{"compound": "glassy Hf2Si2O5N2", "system": "reaction Hf-O + H2 → Hf-H + H-O of one molecule with one Hf-O bond, at one representative 2.33 Å Hf–O bond, attacked Hf coordinated by 5 O and 2 N, leaving O by 1 Si and 2 Hf at 87° and 108° to that bond", "method": "rev-vdW-DF2 on r2SCAN+rVV10 geometries", "remark": "barely checked against measurements; a learned potential made the glass; probably about 0.2 eV too low, to judge by coupled cluster on molecules; the search is unsure in glasses with a metal; the attacked bond doesn't fully break", "ΔE‡ (relative to the separated gas molecule and glass) [eV]": 1.76}
{"compound": "A-type La2O3", "system": "Cu substituting for La (Cu_La), charge +1, spin 1/2, about C1 symmetry, nucleus: La with 7 O at 2.33 to 2.78 Å, 2.78 Å from the atom with the most spin", "method": "DD-PBE0 on HSE06 geometries", "remark": "a lower, rearranged state exists; the isotropic part lacks core polarization", "¹³⁹La isotropic hyperfine coupling constant [MHz]": -12.1, "b(¹³⁹La) (A∥ = a_iso + 2b) [MHz]": -1.04}
{"compound": "bare α-Al2O3(0001)", "system": "recoil ejection of Al from the surface, kick 50° from the outward normal at a random open azimuth to the Al atom, which has 3 Al-O bonds to the surface and is outermost, 1.37 nm² cell at 0 K, one trajectory after a recoil of 24.06 eV", "method": "r2SCAN molecular dynamics", "sphere-integrated magnetic moment on the Al after 57.26 fs [Bohr magnetons]": 0.00, "sphere-integrated magnetic moment on the Al after 70.93 fs [Bohr magnetons]": 0.05}
{"compound": "Cd-doped InSb (F-43m, 2.3×10²⁰ cm⁻³, 1.56% of In sites substituted)", "system": "periodically arranged neutral impurities, cell dimensions from r2SCAN+rVV10 for the undoped crystal, no spin-orbit interaction", "method": "DFT (r2SCAN)", "remark": "not checked against measurements", "EV − EF (undoped host with the same number of holes in jellium) [eV]": 0.127}
{"compound": "Co", "space_group": "Fm-3m", "system": "pair of carbon and nitrogen interstitials, supercell, N_sites = 108", "method": "DFT (r2SCAN)", "remark": "not checked against measurements; r2SCAN overstates cobalt's moment; only an order of magnitude, with no vibrational entropy", "log10 of the equilibrium association constant K = [XY]/([X][Y]) in dilute solution at 100 °C (pair and free-solute concentrations per host atom)": 3.6, "log10 of the equilibrium association constant K = [XY]/([X][Y]) in dilute solution at 400 °C (pair and free-solute concentrations per host atom)": 2.5}
{"compound": "wurtzite GaN", "space_group": "P6_3mc", "system": "Ca substituting for Ga complexed with Mg substituting for Ga (Ca_Ga–Mg_Ga), charge 0, spin 1, about C1 symmetry, nucleus: Ga with 4 N at 1.93 to 1.94 Å, 1.93 Å from the atom with the most spin", "method": "hybrid DFT (HSE06)", "remark": "the isotropic part lacks core polarization", "⁶⁹Ga isotropic hyperfine coupling [MHz]": -50.5, "⁶⁹Ga anisotropic hyperfine parameter b (A∥ = a + 2b) [MHz]": 0.63}
{"compound": "N dangling bond, backed by two Si, with its N atom replaced by S, near the Si(001)/Si3N4 interface", "system": "0.4 Å into the a-Si3N4 from interface 1", "method": "TASK", "remark": "one site in one model; shallow levels aren't counted; its depth differs with its charge", "stable defect charge state q from VBM to CBM of Si [e]": 0.00}
{"compound": "GeF3-NH2 + H3O⁺ acid hydrolysis reaction (aq, Ge–N cleavage, cluster model of oxidized Ge nitride surface)", "system": "3 additional explicit water molecules, 1 M etchant, associative mechanism", "method": "DLPNO-CCSD(T)/CBS//B3LYP-D4 plus ωB97M-V/SMD solvation", "remark": "this method missed its lab check; in ωB97M-V/SMD it lies below a neighboring minimum, so is no barrier from that side", "free energy of the hydrogen-transfer transition state TS2 with respect to the isolated reactants at 25 °C [kJ mol⁻¹]": 23.2}
{"compound": "the transition state of the gas-phase ligand exchange Co(acac)2 + SiCl4 → Co(acac)Cl + SiCl3OC(CH3)(CHC(CH3)(O))", "system": "quartet path, step 2 of 2; acac: acetylacetonate", "method": "ωB97X-D3(BJ)", "abs(ν_imag) [cm-1]": 74, "Hirshfeld partial charge summed over the first reactant's atoms [e]": 0.23, "net spin population on the first reactant fragment": 2.92}
{"compound": "HfSiO4", "space_group": "I41/amd", "system": "interstitial Ta", "method": "r2SCAN with HSE06 band edges", "remark": "a lower state may be missing; spin-orbit coupling matters here, and is left out; less sure for a partly filled d or f shell; an unsure finite-size correction; the host's gap may be too narrow", "charge-state transition level (−4/−5) referenced to the VBM [eV]": 6.53, "charge-state transition level (−4/−5) under the CBM [eV]": 0.72}
{"compound": "monoclinic HfO2", "space_group": "P2_1/c", "system": "Mg substituting for Hf complexed with Li at an interstitial site (Mg_Hf–Li_i), charge 0, spin 1/2, about C1 symmetry, nucleus: Hf with 7 O at 2.03 to 2.23 Å, 2.18 Å from the atom with the most spin", "method": "r2SCAN on HSE06 geometries", "remark": "this charge is never the stable one; the isotropic part lacks core polarization", "¹⁷⁷Hf isotropic hyperfine parameter a_iso [MHz]": -16.6, "dipolar ¹⁷⁷Hf hyperfine coupling constant T (A∥ = a_iso + 2T) [MHz]": -0.64}
{"compound": "an O vacancy near the interface of amorphous Al2O3 on amorphous InGa3Zn2O8", "system": "0.7 Å into the amorphous Al2O3 from interface 1", "method": "HISS", "remark": "one site in one model; one charge is only metastable; includes a wider rearrangement of the stack; an unsure charge correction; a lower structure may be missing; the same calculation in HSE06 missed its lab check", "(+2/+1) charge transition level above the VBM of amorphous InGa3Zn2O8 [eV]": 5.99, "(+2/0) charge transition level above the VBM of amorphous InGa3Zn2O8 [eV]": 4.72}
{"compound": "otherwise Cl-terminated Si(001)-(2×1)", "system": "reaction P(SiH3)3(g) → P(SiH3)2* + SiH3* (dissociative adsorption) at the two atoms of one dimer (bare Si and bare Si), cell area 2.36 nm²", "method": "RPBE//r2SCAN+rVV10", "remark": "r2SCAN+rVV10 missed its lab check on barriers", "E_act (adsorbed reactants → TS) [eV]": 0.20, "transition state energy ETS referenced to the non-interacting reactants [eV]": 0.38, "Ea,rev [eV]": 0.83, "overall ΔE‡ (greatest rise from any state to any that follows it) [eV]": 0.38}
{"compound": "2nd intermediate of Ga-Sb scission in GaSb wet etching (etchant HF, water solvent, cluster model GaCl2(H2O)-SbH2)", "system": "3 further explicit waters, etchant at 1 mol/L, a path on which the metal first binds the new group; at this point: with the bond whole and a new group other than water on the metal", "method": "ωB97M-V/SMD//B3LYP-D4", "WBI of the Ga–Sb bond to the leaving group": 0.28, "q_IAO(central Ga) [e]": 0.99, "IAO atomic charge on the departing Sb atom [e]": 0.46, "Ga-F Wiberg bond order (new bond)": 0.47}
{"compound": "reaction Ir(hfac)(CO)2(g) + 3 CH3OH(g) → Ir(s) + 3/2 C2H2(g) + 7 CO(g) + 2 H2(g) + 6 HF(g)", "system": "hfac: hexafluoroacetylacetonate", "method": "CCSD(T) with measured sublimation enthalpies", "reaction enthalpy ΔH at T = 298 K [eV]": 4.35}
{"compound": "h-BN", "space_group": "P6_3/mmc", "system": "C substituting for B complexed with a B-site vacancy (C_B–V_B), at the measured lattice, charge 0, spin 1, about Cs symmetry, nucleus: N with 2 B at 1.40 Å, with the most spin", "method": "DD-PBE0 on HSE06 geometries", "remark": "not fully relaxed", "¹⁴N isotropic hyperfine coupling constant [MHz]": 44.3, "¹⁴N anisotropic hyperfine constant b (A∥ = a + 2b) [MHz]": 19.7, "e²Qq/h (¹⁴N) [MHz]": 4.10, "integrated spin magnetization in the atom's Voronoi volume [electrons]": 0.802}